Calculations on NbBiSe2 (P-6m2) with r²SCAN+rVV10 yield a formation energy of -0.7 eV/atom.
Calculations on Ta2BaS4 (Pmm2) with r²SCAN+rVV10 yield a formation energy of -1.6 eV/atom.
Measurements on Na2SiO3 (Cmc21) find a formation enthalpy of -1554.9 kJ/mol, or -2.6859 eV/atom (298 K). With HSE, we obtain for Na2SiO3 (Cmc21) a formation energy of -2.4 eV/atom.
With r²SCAN, we obtain for Ga3Zr5 (P63/mcm) a formation energy of -0.6 eV/atom.
With r²SCAN+rVV10, we obtain for RaAuO2 (P4/mmm) a formation energy of -1.5 eV/atom.
With HSE, we obtain for CsClF4 (I4/mcm) a formation energy of -1.4 eV/atom.
With r²SCAN+rVV10, we obtain for ordered RaBa0.5Ca0.5Bi (Immm) a formation energy of -0.9 eV/atom.
Calculations on In2HSe3I (Cm) with r²SCAN+rVV10 yield a formation energy of -0.5 eV/atom.
With HSE06+D3, we obtain for GaSeBr (Pnma) a formation energy of -0.8 eV/atom.
Calculations on Cs5CuI4 (P4/m) with r²SCAN+rVV10 yield a formation energy of -1.3 eV/atom.
Calculations on Si2P4O3F2 (P21) with r²SCAN+rVV10 yield a formation energy of -2.0 eV/atom.
Calculations on ordered Cs0.5Li0.5Br (P4/nmm) with r²SCAN+rVV10 yield a formation energy of -1.9 eV/atom.
With GGA-PBEsol, we obtain for Y3ZnCl3 (Pm-3m) a formation energy of -1.5 eV/atom.
With r²SCAN+rVV10, we obtain for CaHgCl4 (P2/c) a formation energy of -1.8 eV/atom.
With r²SCAN, we obtain for L10 CdPt a formation energy of -0.4 eV/atom.
Calculations on ordered Cs1.5Na0.5Te (Cmcm) with r²SCAN yield a formation energy of -1.2 eV/atom.
Calculations on Mo3LiSe3 (P63/m) with r²SCAN yield a formation energy of -0.7 eV/atom.
Calculations on NiMgF6 (R-3) with r²SCAN yield a formation energy of -2.5 eV/atom.
Experiment gives GaS (P63/mmc) a formation enthalpy of -209.3 kJ/mol, or -1.085 eV/atom (298 K). Calculations on GaS (Pnnm) with r²SCAN yield a formation energy of -0.7 eV/atom.
Calculations on BeLiSi2P (P3m1) with r²SCAN yield a formation energy of 0.0 eV/atom.
Calculations on InPd4RhSe (P4/mmm) with r²SCAN yield a formation energy of -0.3 eV/atom.
With r²SCAN, we obtain for Hg2Sb4O5Br4 (C2) a formation energy of -1.0 eV/atom.
With r²SCAN+rVV10, we obtain for GaZn2AgTe4 (I-42m) a formation energy of -0.4 eV/atom.
Calculations on MgAl2Ge3 (P2/m) with GGA-PBEsol yield a formation energy of 0.1 eV/atom.